PET-OMAD-S (machine-learned potential) predicts that monoclinic ordered Cd0.6Mg0.4S0.2Te0.8 in Cm has a K0 of 40 GPa.
r2SCAN+D3(BJ) predicts that Mg2TeCl2 in P-3m1 has a K0 of 30 GPa.
EAM (force field) predicts that orthorhombic Co5Pd3 in Pmm2 has a K0 of 179 GPa.
DFT-PBEsol predicts that LiAcFeH6 in P3m1 has a K0 of 66 GPa.
vdW-DF-cx gives cubic CuSnSb in F-43m a K0 of 67 GPa.
MACE-MPA-0 (machine-learned potential) predicts that ScRu2BP in Cmcm (on the lattice of YRu2BP) has a K0 of 145 GPa.
PET-OMat-S (machine-learned potential) predicts that LiGaS2 in Amm2 has a K0 of 39 GPa.
DFT-r2SCAN predicts that orthorhombic ordered Rb0.8K0.2I in Immm has a K0 of 11 GPa.
SG4 predicts that tetragonal Sr2Zr2N5 in P4/mmm has a K0 of 116 GPa.
DFT-PBEsol predicts that cubic Cs2KMoCl6 in Fm-3m has a K0 of 20 GPa.
vdW-DF3-opt2 predicts that cubic Rh2CuGe in Fm-3m has a K0 of 218 GPa.
BLYP gives SnHg3S4 in P-43m a K0 of 37 GPa.
DFT-r2SCAN gives trigonal Na2PdNiH6 in P-3m1 a K0 of 37 GPa.
DFT (LDA) predicts that orthorhombic VMnCoNi in Pmmm has a K0 of 267 GPa.
PET-MAD-S 1.6+D3(BJ) (machine-learned potential) gives CaBeP2Te3Se3 in P1 a K0 of 19 GPa.
DFT-r2SCAN gives hexagonal Ir7Pd2 in P-62m a K0 of 315 GPa.
DFT-PBEsol predicts that monoclinic Cr3W6Ta2 in C2/m has a K0 of 280 GPa.
DFT-HSE06 predicts that rhombohedral Sc2Y2GaN5 in R-3m has a K0 of 196 GPa.
PET-MAD-S 1.6 (machine-learned potential) gives Na3PSe4 in Pmn21 a K0 of 22 GPa.
PET-OMat-S (machine-learned potential) gives tetragonal Nb7Cu in I4/mmm a K0 of 160 GPa.
PET-OMat-S (machine-learned potential) gives cubic CuHf in Pm-3m a K0 of 124 GPa.
optB88-vdW predicts that tetragonal ZrRuIr2 in P4/mmm has a K0 of 264 GPa.
PET-MAD-S 1.6 (machine-learned potential) predicts that CuPt-ordered InP0.5As0.5 has a K0 of 60 GPa.
DFT-PBEsol predicts that NbNO5 in P4/nmm has a K0 of 154 GPa.